Calculated properties

| Compound | System | Functional | Remark | First moment of the lowest minority-spin Ti d conduction-band level above the VBM [eV] | Onset of the lowest minority-spin Ti d-derived states in the conduction band above the VBM [eV] | top of the lowest Ti d level in the minority-spin channel of the conduction band above the valence band maximum [eV] | Filling of the lowest minority-spin Ti d level in the conduction band [%] | Ti-projected weight of the lowest spin-minority Ti d state in the conduction band [%] |
|---|---|---|---|---|---|---|---|---|
| GaN (P63mc) with Ti on 2.78% of the Ga sites (1.2×10²¹ cm⁻³) | periodic array of neutral dopants, at the undoped r2SCAN lattice, site symmetry m, no spin-orbit coupling | HSE06 on r2SCAN geometries | not checked against measurements; another form is close in energy, and other methods may prefer it | 5.60 | 5.28 | 5.94 | 0.0 | 52 |